Simulation summary

Mg₂OS (space group Pmmn), electrons; HSE06+SOC; thermoelectric power at 600 K and a carrier density of 1e+18 cm⁻³: -537 μV/K; thermoelectric power at 600 K and a carrier density of 1e+19 cm⁻³: -340 μV/K; thermoelectric power at 600 K and a carrier density of 1e+20 cm⁻³: -160 μV/K; thermoelectric power at 600 K and a carrier density of 1e+21 cm⁻³: -52 μV/K
Sr4SnS5 (space group I4), electrons; HSE06+SOC; thermoelectric power at 600 K and a carrier density of 1e+18 cm⁻³: -631 μV/K; thermoelectric power at 600 K and a carrier density of 1e+19 cm⁻³: -434 μV/K; thermoelectric power at 600 K and a carrier density of 1e+20 cm⁻³: -252 μV/K; thermoelectric power at 600 K and a carrier density of 1e+21 cm⁻³: -104 μV/K
AgZr2(PO4)3 (space group R-3c), electrons; HSE06+SOC (remark: The electrons are so heavy that they may hop rather than move in bands, which the calculation assumes); thermoelectric power at 600 K and a carrier density of 1e+18 cm⁻³: -783 μV/K; thermoelectric power at 600 K and a carrier density of 1e+19 cm⁻³: -585 μV/K; thermoelectric power at 600 K and a carrier density of 1e+20 cm⁻³: -387 μV/K; thermoelectric power at 600 K and a carrier density of 1e+21 cm⁻³: -190 μV/K
Li₃AlMo₂O₆(AsO₄)₂ (space group P1̄), holes; r2SCAN+SOC; thermoelectric power at 600 K and a carrier density of 1e+18 cm⁻³: 810 μV/K; thermoelectric power at 600 K and a carrier density of 1e+19 cm⁻³: 611 μV/K; thermoelectric power at 600 K and a carrier density of 1e+20 cm⁻³: 414 μV/K; thermoelectric power at 600 K and a carrier density of 1e+21 cm⁻³: 222 μV/K
α-magnesium pyrovanadate, electrons; r2SCAN+SOC (remark: The electrons are so heavy that they may hop rather than move in bands, which the calculation assumes); thermoelectric power at 600 K and a carrier density of 1e+18 cm⁻³: -876 μV/K; thermoelectric power at 600 K and a carrier density of 1e+19 cm⁻³: -678 μV/K; thermoelectric power at 600 K and a carrier density of 1e+20 cm⁻³: -479 μV/K; thermoelectric power at 600 K and a carrier density of 1e+21 cm⁻³: -282 μV/K
In₄As₃P (space group Pmm2), electrons; HSE06+SOC; thermoelectric power at 600 K and a carrier density of 1e+18 cm⁻³: -202 μV/K; thermoelectric power at 600 K and a carrier density of 1e+19 cm⁻³: -75 μV/K
Ba₃Ga₂N₄ (space group Pnna), electrons; HSE06+SOC; thermoelectric power at 600 K and a carrier density of 1e+18 cm⁻³: -463 μV/K; thermoelectric power at 600 K and a carrier density of 1e+19 cm⁻³: -269 μV/K; thermoelectric power at 600 K and a carrier density of 1e+20 cm⁻³: -107 μV/K
Mg(NO₃)₂·2H₂O (space group P2₁/c), holes; r2SCAN+SOC (remark: The holes are so heavy that they may hop rather than move in bands, which the calculation assumes); thermoelectric power at 600 K and a carrier density of 1e+18 cm⁻³: 851 μV/K; thermoelectric power at 600 K and a carrier density of 1e+19 cm⁻³: 652 μV/K; thermoelectric power at 600 K and a carrier density of 1e+20 cm⁻³: 454 μV/K; thermoelectric power at 600 K and a carrier density of 1e+21 cm⁻³: 254 μV/K
IrS₂ (iridium(IV) sulfide) (space group Pnma), electrons; HSE06+SOC; thermoelectric power at 600 K and a carrier density of 1e+18 cm⁻³: -649 μV/K; thermoelectric power at 600 K and a carrier density of 1e+19 cm⁻³: -451 μV/K; thermoelectric power at 600 K and a carrier density of 1e+20 cm⁻³: -262 μV/K; thermoelectric power at 600 K and a carrier density of 1e+21 cm⁻³: -129 μV/K
Sr₂Ge₃O₈ (space group C2/m), holes; r2SCAN+SOC; thermoelectric power at 600 K and a carrier density of 1e+18 cm⁻³: 812 μV/K; thermoelectric power at 600 K and a carrier density of 1e+19 cm⁻³: 613 μV/K; thermoelectric power at 600 K and a carrier density of 1e+20 cm⁻³: 415 μV/K; thermoelectric power at 600 K and a carrier density of 1e+21 cm⁻³: 215 μV/K
SnP₂O₇ (tin(IV) pyrophosphate) (space group P1̄), holes; r2SCAN+SOC (remark: The holes are so heavy that they may hop rather than move in bands, which the calculation assumes); thermoelectric power at 600 K and a carrier density of 1e+18 cm⁻³: 821 μV/K; thermoelectric power at 600 K and a carrier density of 1e+19 cm⁻³: 623 μV/K; thermoelectric power at 600 K and a carrier density of 1e+20 cm⁻³: 425 μV/K; thermoelectric power at 600 K and a carrier density of 1e+21 cm⁻³: 229 μV/K
La₂Hf₂O₇ (lanthanum hafnium oxide) (space group Cmc2₁), electrons; HSE06+SOC; thermoelectric power at 600 K and a carrier density of 1e+18 cm⁻³: -624 μV/K; thermoelectric power at 600 K and a carrier density of 1e+19 cm⁻³: -426 μV/K; thermoelectric power at 600 K and a carrier density of 1e+20 cm⁻³: -229 μV/K; thermoelectric power at 600 K and a carrier density of 1e+21 cm⁻³: -54 μV/K
C₁₂H₂₂CaO₁₄ (calcium gluconate) (space group C2), electrons; HSE06+SOC; thermoelectric power at 600 K and a carrier density of 1e+18 cm⁻³: -725 μV/K; thermoelectric power at 600 K and a carrier density of 1e+19 cm⁻³: -527 μV/K; thermoelectric power at 600 K and a carrier density of 1e+20 cm⁻³: -328 μV/K; thermoelectric power at 600 K and a carrier density of 1e+21 cm⁻³: -130 μV/K
Ag₃Ga₃SiSe₈ (space group P4̄), electrons; r2SCAN+SOC; thermoelectric power at 600 K and a carrier density of 1e+18 cm⁻³: -356 μV/K; thermoelectric power at 600 K and a carrier density of 1e+19 cm⁻³: -173 μV/K; thermoelectric power at 600 K and a carrier density of 1e+20 cm⁻³: -55 μV/K
wolframite-type gallium niobate, electrons; HSE06+SOC; thermoelectric power at 600 K and a carrier density of 1e+18 cm⁻³: -695 μV/K; thermoelectric power at 600 K and a carrier density of 1e+19 cm⁻³: -497 μV/K; thermoelectric power at 600 K and a carrier density of 1e+20 cm⁻³: -305 μV/K; thermoelectric power at 600 K and a carrier density of 1e+21 cm⁻³: -149 μV/K
Ce(AsO₄)F (space group Pnma), holes; r2SCAN+SOC; thermoelectric power at 600 K and a carrier density of 1e+18 cm⁻³: 739 μV/K; thermoelectric power at 600 K and a carrier density of 1e+19 cm⁻³: 540 μV/K; thermoelectric power at 600 K and a carrier density of 1e+20 cm⁻³: 344 μV/K; thermoelectric power at 600 K and a carrier density of 1e+21 cm⁻³: 161 μV/K